compound, space group, functional, remark, result
Cu2RuO5, P2/m, HSE06, the magnetic order is undecided, max. atomic moment 0.83 μB; μ_0M_s 0.14 T
NiSnTe3, P3, r2SCAN+rVV10, the magnetic order is undecided, max. atomic moment 0.21 μB; μ_0M_s 0.01 T; Fermi-level spin polarization magnitude 2 %
NbCoF6, I4/mmm, r2SCAN+U, the magnetic order is undecided, max. atomic moment 2.57 μB; μ_0M_s 0.32 T; magnetic energy difference ΔE = E_other − E_FM (lowest-energy other order) 0.0 meV per magnetic atom
Mn2FeNi9, P-3m1, r²SCAN, -, max. atomic moment 3.54 μB; μ_0M_s 1.44 T; Fermi-level spin polarization magnitude 29 %; magnetic energy difference ΔE = E_other − E_FM (lowest-energy other order) 76 meV per magnetic atom
CrTeI, Pmmn, r2SCAN+rVV10, the magnetic order is undecided, max. atomic moment 3.17 μB; μ_0M_s 0.39 T; Fermi-level spin polarization magnitude 61 %; magnetic energy difference ΔE = E_other − E_FM (lowest-energy other order) 2 meV per magnetic atom
Be4FeNb, F-43m, r²SCAN, -, max. atomic moment 1.71 μB; μ_0M_s 0.00 T; Fermi-level spin polarization magnitude 0.00 %; magnetic energy difference ΔE = E_other − E_FM (lowest-energy other order) -102 meV per magnetic atom
VAl2O4, P4122, r2SCAN+U, -, max. atomic moment 2.13 μB; μ_0M_s 0.00 T; magnetic energy difference ΔE = E_other − E_FM (lowest-energy other order) -237.1 meV per magnetic atom
LiFe2P3O12, R-3, r2SCAN+U, -, max. atomic moment 3.96 μB; μ_0M_s 0.00 T; magnetic energy difference ΔE = E_other − E_FM (lowest-energy other order) -2.2 meV per magnetic atom
SnFeMnSe3, R3m, r2SCAN+rVV10, the magnetic order is undecided, max. atomic moment 4.17 μB; μ_0M_s 0.00 T
ScMnN2, P21/c, r²SCAN, -, max. atomic moment 3.28 μB; μ_0M_s 0.00 T; magnetic energy difference ΔE = E_other − E_FM (lowest-energy other order) -58.9 meV per magnetic atom
Mo16V3GaS32, P-43m, r²SCAN, -, max. atomic moment 1.71 μB; μ_0M_s 0.12 T; magnetic energy difference ΔE = E_other − E_FM (lowest-energy other order) 9 meV per magnetic atom
FeO2, P42/mnm, r²SCAN, -, max. atomic moment 1.50 μB; μ_0M_s 0.89 T
NiAs2S4, C2/m, r2SCAN+rVV10, the magnetic order is undecided, max. atomic moment 1.37 μB; μ_0M_s 0.05 T; magnetic energy difference ΔE = E_other − E_FM (lowest-energy other order) -18 meV per magnetic atom
Ni13Li11O32, R32, r²SCAN, -, max. atomic moment 0.07 μB; μ_0M_s 0.02 T; Fermi-level spin polarization magnitude 87 %; magnetic energy difference ΔE = E_other − E_FM (lowest-energy other order) 6 meV per magnetic atom
GaFeMg, I4/mmm, r²SCAN, -, max. atomic moment 2.78 μB; μ_0M_s 0.61 T; Fermi-level spin polarization magnitude 21 %; magnetic energy difference ΔE = E_other − E_FM (lowest-energy other order) 13 meV per magnetic atom
SnNiY2Se6, P21/m, r2SCAN+rVV10, -, max. atomic moment 1.30 μB; μ_0M_s 0.00 T; magnetic energy difference ΔE = E_other − E_FM (lowest-energy other order) -82.8 meV per magnetic atom
RuNiCl6, R-3, r2SCAN+U+rVV10, the magnetic order is undecided, max. atomic moment 1.64 μB; μ_0M_s 0.00 T
InCoBaO4, C2/c, r2SCAN+U, -, max. atomic moment 2.79 μB; μ_0M_s 0.00 T; magnetic energy difference ΔE = E_other − E_FM (lowest-energy other order) -45.8 meV per magnetic atom
BeMn6Nb6Si4B, P-62m, r²SCAN, -, max. atomic moment 2.89 μB; μ_0M_s 0.00 T; Fermi-level spin polarization magnitude 0.00 %; magnetic energy difference ΔE = E_other − E_FM (lowest-energy other order) -14 meV per magnetic atom
Co3Bi4IO14, Cm, r2SCAN+U, -, max. atomic moment 2.00 μB; μ_0M_s 0.08 T; magnetic energy difference ΔE = E_other − E_FM (lowest-energy other order) -16 meV per magnetic atom
Zn3CoTaN4, Pnma, r²SCAN, -, max. atomic moment 1.71 μB; μ_0M_s 0.00 T; magnetic energy difference ΔE = E_other − E_FM (lowest-energy other order) -1 meV per magnetic atom
Pd2Ni3, R-3m, PBEsol, -, max. atomic moment 0.80 μB; μ_0M_s 0.52 T; Fermi-level spin polarization magnitude 78 %; magnetic energy difference ΔE = E_other − E_FM (lowest-energy other order) 14 meV per magnetic atom
Mn3Al5, I-42d, r²SCAN, -, max. atomic moment 3.38 μB; μ_0M_s 0.00 T; Fermi-level spin polarization magnitude 0.00 %; magnetic energy difference ΔE = E_other − E_FM (lowest-energy other order) -21 meV per magnetic atom
GaNiF5, C2221, r2SCAN+U, -, max. atomic moment 1.75 μB; μ_0M_s 0.00 T; magnetic energy difference ΔE = E_other − E_FM (lowest-energy other order) -8 meV per magnetic atom
FeY3O6, Cmc21, r2SCAN+U, -, max. atomic moment 3.73 μB; μ_0M_s 0.44 T; magnetic energy difference ΔE = E_other − E_FM (lowest-energy other order) 1 meV per magnetic atom
Bi2FeTe5, P2/m, r2SCAN+rVV10, -, max. atomic moment 3.02 μB; μ_0M_s 0.00 T; Fermi-level spin polarization magnitude 25 %; magnetic energy difference ΔE = E_other − E_FM (lowest-energy other order) -62 meV per magnetic atom
Ga2TiO2, C2221, r²SCAN, the magnetic order is undecided, max. atomic moment 0.56 μB; μ_0M_s 0.08 T; Fermi-level spin polarization magnitude 13 %; magnetic energy difference ΔE = E_other − E_FM (lowest-energy other order) 0.0 meV per magnetic atom
Al9Fe2, P21/c, r²SCAN, the magnetic order is undecided, max. atomic moment 0.44 μB; μ_0M_s 0.06 T; Fermi-level spin polarization magnitude 18 %; magnetic energy difference ΔE = E_other − E_FM (lowest-energy other order) 4 meV per magnetic atom
AlFeTi, Pnma, r²SCAN, -, max. atomic moment 2.48 μB; μ_0M_s 0.53 T; Fermi-level spin polarization magnitude 11 %; magnetic energy difference ΔE = E_other − E_FM (lowest-energy other order) 7 meV per magnetic atom
Al8CuPdFe6, P4/mmm, r²SCAN, -, max. atomic moment 2.24 μB; μ_0M_s 0.24 T; Fermi-level spin polarization magnitude 46 %; magnetic energy difference ΔE = E_other − E_FM (lowest-energy other order) -56 meV per magnetic atom
Mn2CaN2, P-3m1, r²SCAN, -, max. atomic moment 3.45 μB; μ_0M_s 0.00 T; magnetic energy difference ΔE = E_other − E_FM (lowest-energy other order) -461.6 meV per magnetic atom
CuMgV2O6, Amm2, r2SCAN+U, -, max. atomic moment 0.74 μB; μ_0M_s 0.00 T; magnetic energy difference ΔE = E_other − E_FM (lowest-energy other order) -1 meV per magnetic atom